BEEF-vdW, on RPBE's structures run on CsAu2In5 (Immm), (103) surface (remark: relaxed again to a volume 11% larger than its try's) finished: BEEF-vdW-computed energy of adsorption for COOH = -0.30 eV, BEEF-vdW adsorption energy difference (COOH minus HCOO) = 1.36 eV, BEEF-vdW-computed energy of adsorption for HCOO = -1.65 eV
BEEF-vdW, on RPBE's structures run on FeAu (P4/mmm), (101) surface finished: BEEF-vdW-computed energy of adsorption for COOH = -0.62 eV, BEEF-vdW adsorption energy difference (COOH minus HCOO) = 1.01 eV, BEEF-vdW-computed energy of adsorption for HCOO = -1.64 eV
BEEF-vdW, on RPBE's structures run on monoclinic SrAu₁₁Ga(110) (C2/m), slab: large finished: BEEF-vdW-computed energy of adsorption for COOH = -1.03 eV, BEEF-vdW-computed energy of adsorption for HCOO = -1.53 eV, BEEF-vdW adsorption energy difference (COOH minus HCOO) = 0.504 eV
BEEF-vdW, on RPBE's structures run on tetragonal Cu₁₂Ga₃Ge(114) (P4/mmm) (remark: relaxed again to a volume 8% larger than its try's) finished: BEEF-vdW-computed energy of adsorption for COOH = -0.15 eV, BEEF-vdW adsorption energy difference (COOH minus HCOO) = 0.74 eV, BEEF-vdW-computed energy of adsorption for HCOO = -0.89 eV